Calculated properties

## Cu2Ga2Se3S in #5
r²SCAN results
largest principal value of the r2SCAN BTE lattice thermal conductivity tensor at room temperature: 7.50 W/(m K)

## Gd3InO6 in #148
HSE results
computed VBM–CBM gap: 5.0 eV

## Sc2B3C2 (111) in #65
r²SCAN results
surface formation energy: 1.5 J/m2

## Y4Zn2O in C2/m
r²SCAN results
remark: the magnetic order is undecided
max. atomic moment: 0.13 μB
magnetic polarization J: 0.14 T
unsigned degree of spin polarisation at E_F: 3 %

## La3FeO6 in Cmc21
HSE06, on the structure from r2SCAN results
electronic contribution to the dielectric constant: 4.00

## Sr3In2P4 in #58
r2SCAN's bands fitted to HSE06's (with spin-orbit coupling) results
electronic band gap used (HSE06 hybrid functional, spin-orbit effects included): 1.33 eV

## Ni3SeO6 in #146
r2SCAN+U results
V/N: 10 Å3/atom

## SrMg2UN4 (111) in #121
r²SCAN results
remark: perhaps lowered by a distortion
surface formation energy: 1.1 J/m2

## CaMgS2 in #166
AMSET without the carriers' screening of phonons (r2SCAN's bands fitted to HSE06's, with spin-orbit coupling) results
electron mobility at 900 K (AMSET): 9 cm2/V·s
AMSET-calculated power factor (PF) at 900 K, maximised over electron concentration: 10.7 μW/(cm K²)
AMSET thermopower at n = 10¹⁹ cm⁻³ and T = 900 K: -437 uV/K
maximum figure of merit zT under electron doping at 900 K using an assumed lattice thermal conductivity: 0.59
AMSET electron mobility along the second-best axis at 900 K: 9 cm2/V·s
polar optical phonon scattering rate of electrons in the pure crystal at 900 K: 428.6 per ps

## InAl3Sb4 in P-43m
a model fitted to full electron-phonon transport (PBEsol, on bands fitted to HSE06's, with spin-orbit coupling) results
optimized power factor S²σ for electron doping (directional mean, model calibrated on full matrix elements): 18 μW/(cm K²)

## Na2ZrS3 in #12
r²SCAN results
formation energy from the elements: -1.7 eV/atom

## VFe2AlB4 (001) in #47
r²SCAN results
surface formation energy: 2.2 J/m2

## ZrNbPt6 in P4/mmm
r²SCAN results
formation energy from the elements: -0.8 eV/atom

## Ra2Ge in #225
r²SCAN results
Λ at κ_cum/κ_L = 0.5 (r2SCAN phonon BTE, 300 K): 35.2 nm
relative weight of four-phonon processes in the scattering of heat-conducting phonons at room temperature (r2SCAN Boltzmann transport): 11.1 %

## CeRu2Ge2 in #139
r2SCAN+rVV10 results
magnetic moment per atom: 0.2 μB/atom
expt.: saturation moment per atom = 0.43 μB

## Sn5SbTe4 (001) in #139
r²SCAN results
workfunction: 4.5 eV

## CuAl3P2Se2 in P-4m2
HSE06 with spin-orbit coupling where it matters, over all directions results
average electron effective mass: 0.44 m₀

## Zn4TeSe3 in R3m
r2SCAN+rVV10 results
a-axis lattice thermal conductivity at room temperature (r2SCAN, phonon BTE): 13.08 W/(m K)
lattice contribution to the thermal conductivity along b at room temperature (Boltzmann transport, r2SCAN meta-GGA): 13.08 W/(m K)
c-axis lattice thermal conductivity at room temperature from the Boltzmann transport equation with r2SCAN: 10.22 W/(m K)
Λ at κ_cum/κ_L = 0.5 (r2SCAN phonon BTE, 300 K): 126.5 nm
isotropic average of the lattice thermal conductivity tensor at room temperature without isotopic disorder (phonon Boltzmann equation, r2SCAN meta-GGA): 12.67 W/(m K)
relative weight of four-phonon processes in the scattering of heat-conducting phonons at room temperature (r2SCAN Boltzmann transport): 17.0 %

## CaRuO3 in Pnma, (121) surface
r²SCAN results
surface formation energy: 1.4 J/m2

## Sc2Cu3Al5 in #36
r²SCAN results
bulk modulus B: 105 GPa

## InOBr in #59
r2SCAN+rVV10 results
formation energy from the elements: -1.5 eV/atom

## MgV2O5 in Cmcm
r2SCAN+U results
computed smallest valence-to-conduction band separation at the same k-point: 2.28 eV

## Rh2InTe in #14
r²SCAN results
spin polarization of the current (negative for minority spin): 0.00 %
smallest unscreened plasma frequency for any polarisation direction: 1.94 eV
max. eigenvalue of the ω_p tensor: 3.28 eV
bulk resistivity times mean free path, ρ_0λ: 33.4 10⁻¹⁶ Ω m²
minimum ρλ over the transport axes: 21.3 10⁻¹⁶ Ω m²
ρ_0λ along the worst transport axis: 57.8 10⁻¹⁶ Ω m²

## In3CrO6 in #206
r2SCAN+U results
max. atomic moment: 2.51 μB
magnetic polarization J: 0.00 T
magnetic energy difference ΔE = E_other − E_FM (lowest-energy other order): -2 meV per magnetic atom